Simulation summary

We ran r²SCAN+rVV10 on Zn$_{2}$TaN$_{3}$ in No. 36 and found that its shear modulus is 61 GPa and its Young's modulus is 163 GPa.
We ran r²SCAN on Ba$_{2}$As$_{2}$O$_{7}$ in No. 2 and found that its shear modulus is 21 GPa and its Young's modulus is 55 GPa.
We ran r²SCAN+U+rVV10 on BiNiO(AsO$_{4}$) in No. 2 and found that its shear modulus is 42 GPa and its Young's modulus is 108 GPa.
We ran r²SCAN+rVV10 on TlNbOBr$_{4}$ in No. 5 and found that its shear modulus is 14 GPa and its Young's modulus is 35 GPa.
When UNb$_{2}$O$_{7}$ in No. 63 is calculated with r²SCAN, the shear modulus is 61 GPa and the Young's modulus is 166 GPa.
When afwillite (Ca$_{3}$Si$_{2}$O$_{6}$(OH)$_{2}$·2H$_{2}$O) is calculated with r²SCAN+rVV10, the shear modulus is 38 GPa and the Young's modulus is 98 GPa.
We ran r²SCAN on Ti$_{2}$Rh$_{5}$Al in No. 55 and found that its shear modulus is 108 GPa and its Young's modulus is 279 GPa.
When Sr$_{3}$PtP$_{4}$ in No. 71 is calculated with r²SCAN, the shear modulus is 29 GPa and the Young's modulus is 75 GPa.
We ran r²SCAN on CaAg$_{2}$Al$_{3}$ in No. 191 and found that its shear modulus is 53 GPa and its Young's modulus is 130 GPa.
We ran r²SCAN+rVV10 on tetragonal MgSnBi₂ in I-42d and found that its shear modulus is 13 GPa and its Young's modulus is 36 GPa.
We ran r²SCAN+rVV10 on In$_{16}$As$_{15}$N in No. 217 and found that its shear modulus is 29 GPa and its Young's modulus is 75 GPa.
We ran r²SCAN on LaTaON$_{2}$ in No. 1 and found that its shear modulus is 107 GPa and its Young's modulus is 273 GPa.